Computed values

## TaO₂ (P-3m1)
HSE06+D3(BJ) results
density of states within about 0.2 eV of the Fermi level: 0.462 states/eV per atom
mean Fermi velocity: 4.715 10⁵ m/s

## MgMn2NAs (Cmcm)
optB88-vdW results
density of states within about 0.2 eV of the Fermi level: 0.880 states/eV per atom

## ZrGaInAl (Pmmm)
r2SCAN+SOC results
density of states within about 0.2 eV of the Fermi level: 0.388 states/eV per atom
mean Fermi velocity: 6.694 10⁵ m/s

## Sc₂CoIn (P4/mmm)
r2SCAN+SOC results
density of states within about 0.2 eV of the Fermi level: 0.430 states/eV per atom
largest spin moment on one atom: 1.541 μB
largest orbital moment on one atom, in size: 0.046 μB

## HfSn₂Te₆ (P-3m1), biaxial ε∥ = -1%, (0001) plane
r2SCAN+SOC results
density of states within about 0.2 eV of the Fermi level: 0.248 states/eV per atom

## ZrAgIn₂ (P4/mmm)
rev-vdW-DF2 results
density of states within about 0.2 eV of the Fermi level: 0.383 states/eV per atom
mean Fermi velocity: 5.810 10⁵ m/s

## Sc₂Al₃ (P4/m)
GGA-PBEsol results
density of states within about 0.2 eV of the Fermi level: 0.643 states/eV per atom
shear modulus (Hill average): 55.73 GPa
Young's modulus (Hill average): 136.4 GPa
elastic constant C11: 151.9 GPa
elastic constant C12: 35.27 GPa
elastic constant C13: 64.47 GPa

## TaTiW₃ (I4mm)
rev-vdW-DF2 results
density of states within about 0.2 eV of the Fermi level: 0.903 states/eV per atom

## In₇Sn₂ (P-31m), biaxial ε∥ = -0.8%, (11-20) plane
OFR2 results
remark: doubtful
density of states within about 0.2 eV of the Fermi level: 0.450 states/eV per atom

## B2 VRu (Pm-3m)
rSCAN results
density of states within about 0.2 eV of the Fermi level: 1.549 states/eV per atom
mean Fermi velocity: 3.142 10⁵ m/s

## InGaTe (P3m1), +1% uniaxial strain parallel to [0001]
vdW-DF3-opt2 results
density of states within about 0.2 eV of the Fermi level: 0.275 states/eV per atom
mean Fermi velocity: 7.447 10⁵ m/s

## SrPd₂Sn₂ (C2/m)
r²SCAN results
density of states within about 0.2 eV of the Fermi level: 0.430 states/eV per atom
Drude plasma energy (mean over directions): 4.937 eV
resistivity times mean free path, ρλ (mean over directions): 15.78 10⁻¹⁶ Ω m²

## Ba₂Cu₃P (Pmm2)
HSE results
density of states within about 0.2 eV of the Fermi level: 0.363 states/eV per atom

## Au3Pt (I4/mmm)
LDA results
density of states within about 0.2 eV of the Fermi level: 0.329 states/eV per atom
mean Fermi velocity: 8.915 10⁵ m/s

## CaZn₂Ge₂ (C2/m)
GGA-PBEsol results
density of states within about 0.2 eV of the Fermi level: 0.165 states/eV per atom
resistivity times mean free path, ρλ (mean over directions): 48.03 10⁻¹⁶ Ω m²

## ReAg₈ (I4/mmm)
HSEsol results
density of states within about 0.2 eV of the Fermi level: 0.344 states/eV per atom
spin polarisation near the Fermi level: -47.56 %
largest spin moment on one atom: 2.921 μB

## VW (Fd-3m), biaxial ε∥ = -0.75%, (111) plane
WC results
density of states within about 0.2 eV of the Fermi level: 0.897 states/eV per atom
mean Fermi velocity: 5.099 10⁵ m/s

## Ti₃Mo₃IrAl (R3)
GGA-PBEsol results
density of states within about 0.2 eV of the Fermi level: 0.747 states/eV per atom
shear modulus (Hill average): 100.8 GPa
Young's modulus (Hill average): 260.7 GPa
elastic constant C11: 337.5 GPa
elastic constant C12: 138.6 GPa
elastic constant C13: 153.3 GPa

## TaAl₅ (P4/mmm)
HSEsol+SOC results
density of states within about 0.2 eV of the Fermi level: 0.436 states/eV per atom

## MoCu₂ (I4/mmm), with the lattice vectors of NbCu₂
GGA-PBEsol results
density of states within about 0.2 eV of the Fermi level: 0.667 states/eV per atom
mean Fermi velocity: 4.981 10⁵ m/s
Drude plasma energy (mean over directions): 6.505 eV
Drude plasma energy (in the basal plane): 7.261 eV
Drude plasma energy (along c): 4.636 eV
resistivity times mean free path, ρλ (mean over directions): 7.158 10⁻¹⁶ Ω m²

## Ga₄BSb₅ (R3m), with the lattice vectors of Al₄BSb₅
r2SCAN+SOC results
density of states within about 0.2 eV of the Fermi level: 0.023 states/eV per atom

## NbRh (P4/mmm), applied [100]–[001] shear of +1.2%
SCAN results
density of states within about 0.2 eV of the Fermi level: 0.771 states/eV per atom
mean Fermi velocity: 6.383 10⁵ m/s
energy relative to the unstrained cell: 0.711 meV/atom
shear stress: 1.223 GPa

## MoVSe₄ (P-6m2)
PBEsol+SOC results
density of states within about 0.2 eV of the Fermi level: 0.271 states/eV per atom
largest spin moment on one atom: 0.831 μB
largest orbital moment on one atom, in size: 0.002 μB

## MoSiC₂ (R3m)
HSE results
density of states within about 0.2 eV of the Fermi level: 0.259 states/eV per atom
mean Fermi velocity: 4.126 10⁵ m/s

## NbPt2 (Immm)
WC results
density of states within about 0.2 eV of the Fermi level: 0.548 states/eV per atom
mean Fermi velocity: 6.128 10⁵ m/s

## Ti₂Zn (P6₃/mmc), with the lattice vectors of Ti₂Al
r2SCAN+D3(BJ) results
remark: doubtful: the cells may be in different spin or electronic states, so their differences needn't come from the stated change
density of states within about 0.2 eV of the Fermi level: 0.442 states/eV per atom

## Ag2HgPbS2TeSe (P1)
r²SCAN results
density of states within about 0.2 eV of the Fermi level: 0.153 states/eV per atom

## W₂TaAl (P4₂/mmc)
r²SCAN results
remark: doubtful
density of states within about 0.2 eV of the Fermi level: 0.350 states/eV per atom

## Sc2CuSn (F-43m)
rev-vdW-DF2 results
density of states within about 0.2 eV of the Fermi level: 1.898 states/eV per atom
mean Fermi velocity: 1.474 10⁵ m/s

## Sr₂Cu (I4/mcm)
HISS results
density of states within about 0.2 eV of the Fermi level: 0.679 states/eV per atom

## Hf3Zn2In (P4/mmm), +1% uniaxial strain along [001], other dimensions held
OFR2 results
density of states within about 0.2 eV of the Fermi level: 0.742 states/eV per atom

## TiRh₂Zn (Fm-3m)
AM05 results
density of states within about 0.2 eV of the Fermi level: 0.154 states/eV per atom
mean Fermi velocity: 4.569 10⁵ m/s